We ran r²SCAN on tetragonal AuCuIn (space group I4/mmm) and found that its mean density of states in a window of roughly ±0.2 eV centred on E_F is 0.313 states/eV per atom.
When a Ta-on-Ni substitution (Ta_{Ni}) (14-fold site) in rhombohedral Ti₃Ni₄ (space group R3̄) (1/16 substitution) is calculated with DFT-LDA, the substitutional energy is 1.23 eV.